Calculated properties

Sr2LaAgF8 [I4/mmm]; DFT (PBEsol) (remark: without LO-TO splitting); highest phonon wavenumber at q = 0 (without LO–TO splitting) 401 cm-1
MoCu4 [R-3m], on the lattice of MoPd4; EAM (force field) (remark: without LO-TO splitting); highest phonon wavenumber at q = 0 (without LO–TO splitting) 161 cm-1
orthorhombic Ta-V-Pt compound TaVPt6 [Cmmm], +2.4% biaxial strain in the (001) plane, other dimensions held; r2SCAN meta-GGA (remark: without LO-TO splitting); highest phonon wavenumber at q = 0 (without LO–TO splitting) 175 cm-1
orthorhombic Si7C [Pmm2], -2.4% uniaxial strain along [010]; r2SCAN meta-GGA (remark: without LO-TO splitting); highest phonon wavenumber at q = 0 (without LO–TO splitting) 720 cm-1
Sc2YAl2N5 [R3m], +1.5% biaxial strain in the (0001) plane; HSE06 hybrid DFT (remark: without LO-TO splitting); highest phonon wavenumber at q = 0 (without LO–TO splitting) 717 cm-1
monoclinic Ta-Pt compound TaPt5 [C2/m], -3% biaxial strain in the (001) plane; r2SCAN meta-GGA (remark: without LO-TO splitting); highest phonon wavenumber at q = 0 (without LO–TO splitting) 194 cm-1
cubic Hf3SiC [Pm-3m]; r2SCAN meta-GGA (remark: without LO-TO splitting); highest phonon wavenumber at q = 0 (without LO–TO splitting) 592 cm-1
trigonal Hf2Ti2CN3 [P-3m1]; DFT (PBEsol) (remark: without LO-TO splitting); highest phonon wavenumber at q = 0 (without LO–TO splitting) 726 cm-1
tetragonal RaAgSF [P4/nmm]; HISS (remark: without LO-TO splitting); highest phonon wavenumber at q = 0 (without LO–TO splitting) 289 cm-1
tetragonal molybdenum chromium nitride MoCrN [P4/nmm]; MACE-MPA-0 (machine-learned potential) (remark: without LO-TO splitting); highest phonon wavenumber at q = 0 (without LO–TO splitting) 518 cm-1
tetragonal tantalum cobalt boride TaCo2B2 [I4/mmm], -0.75% biaxial strain in the (110) plane; SevenNet-l3i5 (machine-learned potential) (remark: without LO-TO splitting); highest phonon wavenumber at q = 0 (without LO–TO splitting) 823 cm-1
cubic Ta-Zr-Mo compound TaZrMo4 [F-43m]; HSE06 hybrid DFT (remark: without LO-TO splitting); highest phonon wavenumber at q = 0 (without LO–TO splitting) 354 cm-1
orthorhombic Y-La-Cu compound YLaCu [Cmcm]; DFT (PBEsol) (remark: without LO-TO splitting); highest phonon wavenumber at q = 0 (without LO–TO splitting) 142 cm-1
HfZr2 [P6/mmm]; SevenNet-0 (machine-learned potential) (remark: without LO-TO splitting); highest phonon wavenumber at q = 0 (without LO–TO splitting) 109 cm-1
In4NPAs2 [Amm2]; GFN1-xTB (tight binding) (remark: without LO-TO splitting); highest phonon wavenumber at q = 0 (without LO–TO splitting) 373 cm-1
MgCdSnS3 [P3m1], +0.5% biaxial strain in the (11-20) plane; PET-OMat-S (machine-learned potential) (remark: without LO-TO splitting); highest phonon wavenumber at q = 0 (without LO–TO splitting) 277 cm-1
trigonal barium strontium telluride BaSr2Te3 [P-3m1]; r2SCAN meta-GGA (remark: without LO-TO splitting); highest phonon wavenumber at q = 0 (without LO–TO splitting) 150 cm-1
wurtzite MgTe, at 1 GPa; DFT (PBEsol) (remark: without LO-TO splitting); highest phonon wavenumber at q = 0 (without LO–TO splitting) 270 cm-1
Cs2LiInI4 [P2/m]; PET-OMat-S+D3(BJ) (machine-learned potential) (remark: without LO-TO splitting); highest phonon wavenumber at q = 0 (without LO–TO splitting) 157 cm-1
hexagonal vanadium telluride V3Te4 [P63/m]; PET-MAD-S 1.6 (machine-learned potential) (remark: without LO-TO splitting); highest phonon wavenumber at q = 0 (without LO–TO splitting) 292 cm-1
orthorhombic vanadium boride V3B4 [Immm], +2% uniaxial strain along [100], other dimensions held; r2SCAN meta-GGA (remark: without LO-TO splitting); highest phonon wavenumber at q = 0 (without LO–TO splitting) 896 cm-1
AgMgBi [F-43m], at 3 GPa; DFT (PBEsol) (remark: without LO-TO splitting); highest phonon wavenumber at q = 0 (without LO–TO splitting) 181 cm-1
cubic lanthanum iron fluoride LaFeF6 [Fm-3m], +1.6% biaxial strain in the (110) plane, other dimensions held; r2SCAN meta-GGA (remark: without LO-TO splitting); highest phonon wavenumber at q = 0 (without LO–TO splitting) 576 cm-1
cubic Ta-W-Rh compound Ta2WRh [Fm-3m]; PET-OMat-S (machine-learned potential) (remark: without LO-TO splitting); highest phonon wavenumber at q = 0 (without LO–TO splitting) 181 cm-1
Ta2NiAl3 [P63/mmc]; EAM (force field) (remark: doubtful: it relaxed to a cell whose proportions differ from the given one's by over 8%; without LO-TO splitting); highest phonon wavenumber at q = 0 (without LO–TO splitting) 448 cm-1
tetragonal barium iron antimonide BaFe2Sb2 [I4/mmm]; PET-OMat-S (machine-learned potential) (remark: not the ground state; without LO-TO splitting); highest phonon wavenumber at q = 0 (without LO–TO splitting) 242 cm-1
L12 TaRh3, +6.75% shear strain between [110] and [001]; DFT (PBEsol) (remark: without LO-TO splitting); highest phonon wavenumber at q = 0 (without LO–TO splitting) 266 cm-1
orthorhombic lead oxide PbO [Pnma], at 2 GPa; rVV10 (remark: without LO-TO splitting); highest phonon wavenumber at q = 0 (without LO–TO splitting) 473 cm-1
hexagonal KIF2 [P63/mmc], +3% biaxial strain in the (10-10) plane; r2SCAN meta-GGA (remark: without LO-TO splitting); highest phonon wavenumber at q = 0 (without LO–TO splitting) 460 cm-1
trigonal lithium strontium copper fluoride LiSrCuF6 [P312]; HSE06 hybrid DFT (remark: without LO-TO splitting); highest phonon wavenumber at q = 0 (without LO–TO splitting) 525 cm-1
rhombohedral zirconium indium nitride Zr2InN [R3m]; DFT (PBEsol) (remark: without LO-TO splitting); highest phonon wavenumber at q = 0 (without LO–TO splitting) 522 cm-1
delafossite YCuO2 [R-3m], +2% uniaxial strain along [11-20]; r2SCAN+D3(BJ) (remark: without LO-TO splitting); highest phonon wavenumber at q = 0 (without LO–TO splitting) 685 cm-1